First-principles data

a-Ta2O5 with OH coverage of 4.7 nm⁻², surface O atom (bonded to 2 H and Ta; donating an H bond to O; 2.0 Å below the adsorbate-free surface's top heavy atom) beside reacted SiCl4 (split into Cl3Si (on O) and Cl (with no bond to the surface)), areal coverage of 0.79 per square nanometer by PBEsol ΔSCF on r2SCAN+rVV10 geometries (remark: its lab check passed, but had no case like this; one small patch, and a learned potential made the glass; the surface is metastable, as it has a lower form; other products may be lower) → binding energy Eb of the oxygen 1s level with respect to the vacuum level of the surface without adsorbates (calibrated to one measured line) 538.74 eV, EB(O 1s) − EB(substrate O 1s) 3.40 eV
fluorinated (-111)-oriented slab of monoclinic HfO2 with 18.3 × 10¹⁴ fluorine atoms per cm², reaction Hf* + 4 F* + 2 HBr(g) → Hf vacancy + HfF2Br2(g) + 2 HF(g) at a top Hf atom (originally bonded to 6 F; already out on the surface, 6.3 Å from its lattice site), rebuilt surface, 1.31 nm² simulation cell by HSE06-D3(BJ)//r2SCAN+rVV10 (remark: r2SCAN+rVV10 missed its lab check on which materials etch; the surface has many rebuilt forms, and lower ones may exist; the surface is metastable, as it has a lower form) → ΔE_overall per atom removed 2.68 eV
wurtzite ZnO in P63mc, Cu on Zn's site next to Mg on Zn's site, charge 0, spin 1/2, about C1 symmetry, nucleus: Cu with 4 O at 1.89 to 2.04 Å, part of the defect and with the most spin by r2SCAN on HSE06 geometries → Voronoi spin population of the atom 0.696 electrons
cyclo[CH2CH2CH2CHCH]* → cyclo[CH2CH2CHCHCH]* + H* step on D0₂₃-ZrAl3(110) (Al termination) by optB88-vdW//rev-vdW-DF2 (remark: the same calculation in rev-vdW-DF2 missed its lab check) → forward activation barrier from the adsorbed reactant 1.15 eV, saddle-point energy with respect to the gaseous reactant 0.09 eV
wurtzite gallium nitride, complex of manganese substituting for gallium and fluorine substituting for nitrogen, -1 charge state, S = 5/2, symmetry close to C1 by DD-PBE0 on HSE06 geometries → combined contribution of all fluorine atoms to the net spin magnetisation 0.06 electrons, combined contribution of all gallium atoms to the net spin magnetisation 0.14 electrons, combined contribution of all manganese atoms to the net spin magnetisation 4.52 electrons, combined contribution of all nitrogen atoms to the net spin magnetisation 0.28 electrons
Si(001)-2×1 with adsorbed H on all spectator sites, band of the bend of SiH bonded to Ge and two Si (2 modes per cell) at the reacting site after the step Ge2H6(g) → Ge2H5* + H* (at the two atoms of one dimer (bare Si and bare Ge)), simulation cell of 2.4 nm² by r2SCAN+rVV10 (remark: the product may have lower forms) → intensity-weighted centroid of the harmonic frequencies 624 1/cm, harmonic band position after H → D exchange 464 1/cm
aqueous cleavage of the Si-O bond of Si(OH)3-OAl(OH)3⁻ (a cluster model of a silicate of Al) by HF with H3O⁺, associative alternative to the most favorable pathway found, 1 M etchant as a preformed complex, 3 added explicit waters by r2SCAN-D4/SMD//B3LYP-D4 (remark: this method missed its lab check; the metal has fewer neighbors than in many solids, so may react far more easily than its film; the metal may hold too few waters; forms with a further bridge, which can be much lower, were left out) → maximum Gibbs energy rise from the reactants or any minimum to a later transition state at 25 °C 46.5 kJ mol⁻¹
interfacial Fe in the Mo(110)/Ti-TiN(111) coincidence interface (Ti-terminated TiN), 0.98 nm² of interface per solute atom, surface cell ratio 14:13, relative rotation 0.8°, residual TiN strain 0.2% / -2.7% by r2SCAN meta-GGA (remark: not checked against measurements; an idealized interface, with no sites tried inside the TiN) → ΔE_seg (free surface) for a solute moving from a bulk Mo substitutional site onto the Mo fracture surface, negative if bound -0.42 eV